Simulation summary

At the r2SCAN ΔSCF on r2SCAN+rVV10 geometries level, an N atom (in C10H24MoN3; bonded to C and Mo; one of 2 alike) of the adsorbed product of the step N-H* + Mo(NtBu)2(NMe2)2 → N-Mo(NtBu)2(NMe2)* + HNMe2 on β-Si3N4(0001) (6.0 NH2/nm², 6.0 NH/nm²) (coverage 0.67 × 10¹⁴ cm⁻²) (remark: its lab check passed, but had no case like this; the product may have lower forms) shows a core-level N 1s binding energy (from the vacuum level of the adsorbate-free surface, calibrated to one measured line) of 401.30 eV, a core-level N 1s binding-energy shift (relative to the substrate's own line) of 0.88 eV, an initial-state part of the N 1s shift (relative to the substrate's own line) of 1.48 eV and a final-state (screening) part of the N 1s shift (relative to the substrate's own line) of -0.60 eV.

At the r2SCAN ΔSCF on r2SCAN+rVV10 geometries level, an N atom (in a molecule with no bond to the surface; bonded to 2 C and Si; one of 2 alike) of intact adsorbed SiH(NMe2)3 on (101) face of alpha-cristobalite SiO2 carrying 4.9 hydroxyls per square nanometre as single silanols (coverage 0.61 × 10¹⁴ cm⁻²) (remark: its lab check passed, but had no case like this) shows a core-level N 1s binding energy (from the vacuum level of the adsorbate-free surface, calibrated to one measured line) of 403.76 eV.